Simulation summary

crystal, space group, case, theory, remark, substitution energy [eV]
antiperovskite Y₃AlC, -, "N_{C} defect, substituted fraction x = 1/8", HSE06, doubtful: it includes the strain energy of another functional's geometry, -2.61
Ti3Cu4Al, Pmm2, "Zn substituting for Al, 1 in 4", HSE06, -, 0.85
CsCl-type TiCo, -, "Pt_{Ti} defect, substituted fraction x = 1/16", SevenNet-l3i5 (machine-learned potential), -, -0.38
HfTiP, P31m, "Zr substituting for Hf, 1 in 9", PBEsol, -, -0.25
Ta₂Ni₂GeSi, #26, "Ga_{Si} defect, substituted fraction x = 1/4", r²SCAN, -, 1.07
M'-YTaO₄, -, "In_{Ta} defect, substituted fraction x = 1/4", r²SCAN, -, 9.32
Sn₂GeSi₃N₈, #8, "S_{N} defect (site 1 of 6), substituted fraction x = 1/16", PBEsol+D3(BJ), doubtful: it includes the strain energy of another functional's geometry, 2.26
Ta₂WMo₃N₄, #99, "C_{N} defect (site 2 of 4), substituted fraction x = 1/16", r²SCAN, -, 1.06